## one O atom on suspended monolayer hexagonal BN with a 21.8° tilt boundary composed of pentagon and heptagon rings that has B–B bonds, the relaxed defect's two sides differ, and one is called the upper
RPBE-D3(0) on r2SCAN+rVV10 geometries results
remark: barely checked against measurements
binding energy (at its deepest site, against the free atom, positive if bound): 6.75 eV
energy relative to ½ O2 (at its deepest site): -3.86 eV
energy relative to an adatom on the pristine sheet (at its deepest site): -5.14 eV

## monoclinic HfO2 (P21/c), Sr on Hf's site next to Ta on Hf's site, charge -2, spin 1/2, about C1 symmetry, nucleus: Ta with 7 O at 1.94 to 2.29 Å, part of the defect and with the most spin
DD-PBE0 on HSE06 geometries results
remark: transition-metal guests' couplings missed their lab check; much of the isotropic part may be the PAW potential's error; the PAW potential made test molecules' isotropic parts too large; the orbital term is left out, and may be large; the isotropic part lacks core polarization
isotropic ¹⁸¹Ta hyperfine coupling a: -532 MHz

## a-InGaZnO (In:Ga:Zn = 2:1:3), O atom (bonded to 4 Zn; 3.04 Å from the defect) at an O vacancy holding one H (charge +1; as H on metal; the missing O was bonded to 2 In and 2 Zn; nearest metals Zn at 2.0 Å, In at 2.3 Å, In at 2.3 Å, Zn at 3.0 Å and Zn at 3.1 Å)
HSE06 on r2SCAN geometries results
remark: such values missed their lab check; a learned potential made the glass
quadrupole coupling C_Q of ¹⁷O: -2.94 MHz

## thermally activated atomic layer deposition of Ni2Al3 on the Al termination of Ni2Al3(10-11) by alternating exposure to Ni[MeC(NiPr)2]2 and then AlH(CH3)2, doses: 10 Pa for 2 s then 100 Pa for 10 s, with 5 s purges, iPr-amd: N,N'-diisopropylacetamidinate
a mean-field microkinetic model on r2SCAN+rVV10//rev-vdW-DF2 (worse than guessing on published processes) results
remark: this model missed its lab check; the precursor already loosens a ligand as it lands; the model has no sink for the precursor's carbon, so any that stays limits growth; the cycles deposit an excess of the co-reactant's metal, with solid C favoured; the co-reactant alone keeps depositing its own metal
net Al growth per cycle (400 °C): 1.9e+06 atoms/nm²
net Ni growth per cycle (400 °C): 0.00 atoms/nm²